- SrFe2PAs (space group I4mm), Sn substituting for As, 1 in 5: LDA (remark: doubtful: it includes the strain energy of another functional's geometry) substitution energy 1.6 eV
- monoclinic W5Mo4(100) surface (space group C2/m), film thickness 18.9 Å: r2SCAN+rVV10+SOC density of states N(E) averaged over approximately EF ± 0.2 eV 0.721 states/eV per atom
- trigonal Sc2Zn2O5(10-10) surface (space group P-3m1), film thickness 5.5 Å: r²SCAN E_vac − E_CBM 4.3 eV
- tetragonal La3Al2 (space group P4/mbm): r2SCAN+D3(BJ)+SOC formation energy per atom -0.3 eV per atom
- monoclinic Y4Au4Si3Ge (space group Cm): r2SCAN+SOC (remark: doubtful: the average over energy may be far from the value at the Fermi level itself, and can even change the other way) density of states N(E) averaged over approximately EF ± 0.4 eV 0.362 states/eV per atom
- monoclinic RhNiPt3 (space group Cm): PBEsol net magnetic moment μ 0.2 Bohr magnetons per atom
- hexagonal SnTe (tin telluride) (space group P63/mmc), (11-20) slab, film thickness 10.8 Å: mBEEF work function φ 4.3 eV; vs experiment: SnTe (cubic, Fm-3m): work function = 5.4 eV (298 K)
- CsRbSn2O3 (space group R-3m), N substituting for O, 1 in 12: CAM-B3LYP (remark: doubtful) calculated largest energy gap near the Fermi level 3.271 eV
- hexagonal LaZnAsN(11-20) surface (space group P63mc), film thickness 10.0 Å: HSE06 density of states N(E) averaged over approximately EF ± 0.2 eV 0.513 states/eV per atom
- triclinic Ta3WS6Te2 (space group P1), neutral V_S center (site 4 of 6), 24 atoms per supercell, pure elements as reference: r2SCAN+D3(BJ) (remark: doubtful: it includes the strain energy of another functional's geometry) energy of formation 3.4 eV
- hexagonal CeNiZn(10-10) surface (space group P-62m), film thickness 17.8 Å: PBEsol ⟨dNN⟩ 2.620 Å, distance between the top and bottom atomic planes of the slab 16.56 Å, minimum distance between any two atoms 2.477 Å
- AlGa4NP4 (space group P1): r²SCAN average volume per atom 18 A^3/atom
- wolframite-type nickel molybdate, Be_Ni center, substitution level 1/4: PBEsol (remark: not the ground state) substitution energy -3.6 eV
- tetragonal Sr5Mg4Zn (space group P4/mmm): PBEsol average volume per atom 34 A^3/atom
- tetragonal La2Ga2Sn (space group P4/mbm), neutral La_Ga center, 30 atoms per supercell, pure elements as reference: r2SCAN+SOC (remark: doubtful: it includes the strain energy of another functional's geometry) energy of formation 2.2 eV
- Mg2Ga2Al3 (space group C2/m), (100) surface, 4.7 Å film: r²SCAN calculated band gap Eg 0.0 eV
- trigonal LiRhSe2 (space group P-3m1): PBEsol B0 63 GPa
- bct tin(101) surface (space group I4/mmm), film thickness 15.4 Å: WC density of states N(E) averaged over approximately EF ± 0.2 eV 0.606 states/eV per atom
- monoclinic Hf3GeO8 (space group P2/m), neutral V_Hf center (site 1 of 2), simulation box of 24 atoms: sX-LDA calculated largest energy gap near the Fermi level 2.701 eV, calculated gap between the highest occupied and lowest unoccupied levels 2.701 eV, net μ_spin per cell 4 Bohr magnetons, largest atomic spin magnetic moment 0.856 Bohr magnetons
- orthorhombic Nb4Pt (space group Fmmm), neutral Nb_Pt center, in the niobium-rich limit, using a cell of 35 atoms: rev-vdW-DF2 (remark: doubtful: it includes the strain energy of another functional's geometry) energy of formation -0.1 eV
- tetragonal Ta7Nb(100) surface (space group I4/mmm), film thickness 7.0 Å: HSE06 calculated band gap Eg 0.0 eV
- tetragonal FrK2NbO4(100) surface (space group I-42m), film thickness 9.7 Å: r²SCAN E_vac − E_CBM 2.1 eV
- tetragonal SrRuGa(101) surface (space group P4/nmm), film thickness 15.1 Å: HSEsol work function φ 3.8 eV
- tetragonal LaRhAgGa2(100) surface (space group P4/nmm), film thickness 6.5 Å: r²SCAN density of states N(E) averaged over approximately EF ± 0.2 eV 0.536 states/eV per atom
- chalcopyrite MgSnSb2, Ca_Mg center, substitution level 1/10: r²SCAN cell length a 6.613 Å, c-axis length 12.91 Å, avg. dopant–NN distance (4 neighbors) 3.045 Å, change in cell volume per atom 1.457 %
- NiAs-type SnCu, Pd_Sn center, substitution level 1/16: PET-OMat-S (machine-learned potential) substitution energy 0.2 eV
- trigonal ScIn3Al4N8 (space group P3m1), Ge_In center (site 3 of 3), substitution level 1/9: PBEsol calculated largest energy gap near the Fermi level 0.945 eV, calculated gap between the highest occupied and lowest unoccupied levels 0.000 eV
- tetragonal SrIr2In2 (space group I4/mmm), Ge_In center, substitution level 1/10: PBEsol substitution energy -0.5 eV
- monoclinic Sn3Ge5Si4 (space group Pm), B_Si center (next to 3 Ge and 1 Si), with 25% boron: PBEsol density of states N(E) averaged over approximately EF ± 0.4 eV 0.181 states/eV per atom
- MoIr3 (space group P63/mmc), Cu substituting for Mo, 1 in 6: HSE06 density of states N(E) averaged over approximately EF ± 0.4 eV 0.381 states/eV per atom
- tetragonal LaPd6Bi (space group P4/mmm), neutral Pd_i center, simulation box of 32 atoms: HSE06 density of states N(E) averaged over approximately EF ± 0.4 eV 0.300 states/eV per atom
- tetragonal CaRuPtSi2 (space group I-4m2), Ge_Si center, substitution level 1/10: optB88-vdW density of states N(E) averaged over approximately EF ± 0.4 eV 0.343 states/eV per atom